Calculated properties

triclinic K5Tl(CN2)3 (P1) by r²SCAN -> net magnetic moment 0.00 μB per atom
tetragonal NaLiSnWN4 (I-4) by HSE06 -> theoretical band gap 1.63 eV
orthorhombic ordered SiSe1.5S0.5 (I2_12_12_1) by r2SCAN+rVV10 -> net magnetic moment 0.00 μB per atom
monoclinic Li4Mg5Ta2O12 (C2) by r²SCAN -> bulk modulus 131 GPa
orthorhombic YB3O6 (Cccm) by r2SCAN+rVV10 -> density 3.72 g/cm³, energy above competing phases 106 meV/atom, cohesive energy 6.95 eV/atom
Ta7TlTe2 (P4/mmm) by r2SCAN+rVV10 -> theoretical band gap 0.00 eV
trigonal Tl2Cu3SnO6 (P-3m1), (0001) face by r2SCAN+U+rVV10 -> surface energy 0.26 J/m²
orthorhombic ThCoGe2 (Cmcm), (131) face by RPBE (remark: on (131), next to Co and Th) -> energy of H2's fragments side by side in RPBE -0.21 eV
monoclinic KLi3Si4O10 (C2/m) by HSE06 -> theoretical least direct gap 6.29 eV
GaAl2Sb3 (Cc), (33-1) surface by r2SCAN+rVV10 -> surface energy 0.74 J/m²
monoclinic LiAgSiS3 (P2_1/c) by r2SCAN+rVV10 -> energy above competing phases 46 meV/atom, cohesive energy 3.93 eV/atom
trigonal Ti2Ru3Sb (P-3m1) by r²SCAN -> volume 15.1 Å³ per atom